Computed values

According to mTASK, monoclinic YBiO4(001) (P2/c) (d_slab = 5.4 Å) has a VBM depth below vacuum of 7.36 eV.
At the HSE06 hybrid DFT level, the (010) surface of Ca5S4Se (C2/m) (6.0 Å film) shows a VBM depth below vacuum of 4.55 eV.